First-principles data

According to HISS, a silicon dangling bond with three oxygen back bonds near the interface between SiO2 and the polar surfaces of 4H-SiC (a-SiO2, 4.6 Å from interface 1 with the Si-terminated (0001) face of 4H-SiC) (remark: one site in one model; shallow levels aren't counted) has a stable charge with the Fermi level at the VBM of 4H-SiC of 1 e and a stable charge with the Fermi level at the CBM of 4H-SiC of -1 e.